First-principles data

Formula & Symmetry & System & Method & Volume [A^3/atom] \\
\hline
trigonal LiThCu$_2$P$_2$ (lithium thorium copper phosphide) & P$\bar{3}$m1, #164 & - & r²SCAN & 16 \\
rhombohedral Cs$_5$AuSn$_4$ intermetallic & R$\bar{3}$, #148 & no spin & r²SCAN & 52 \\